DFT results

the lead silicide Pb₂Si (space group Imm2) was studied in PBE, where its volume per atom equals 34.9 Å^3/atom.
Within HSE06, intermetallic SrAuBi (space group P6₃/mmc) is found to have a calculated E_g of 0.00 eV.
lithium fluoroborate (space group P4̄3m) was studied in PBE, where its isotropic shear modulus μ (Hill approximation) equals 16.48 GPa, its polycrystalline Young's modulus (Hill) equals 43.24 GPa, its single-crystal elastic constant C11 equals 68.90 GPa, its single-crystal elastic constant C12 equals 23.12 GPa and its single-crystal elastic constant C44 equals 13.19 GPa.
tantalum phosphide (space group P6̄m2) (biaxial ε_∥ = -0.75%, (112̄0) plane) was studied in PET-OMat-S (machine-learned potential), where its volume per atom equals 15.8 Å^3/atom.
TiVSi (space group R3m) (at 3 GPa) was studied in rev-vdW-DF2, where its mean density of states in a window of roughly ±0.4 eV centred on E_F equals 0.935 states/eV per atom.
Within GW (G0W0@LDA), rocksalt lithium chloride is found to have a calculated E_g of 9.22 eV. As measured, it has a band gap of 9.4 eV (rock salt, mostly low-temperature values).
B2 CoFe (-3.6% (001) biaxial strain, out-of-plane dimension fixed) was studied in PBEsol, where its minimum optical phonon frequency ω_min at the Γ point (imaginary modes negative) equals 277.6 cm-1.
Mn₃Co₃AsP₂ (space group P6̄2m) was studied in PET-OMat-S (machine-learned potential), where its single-crystal elastic constant C44 equals 77.82 GPa.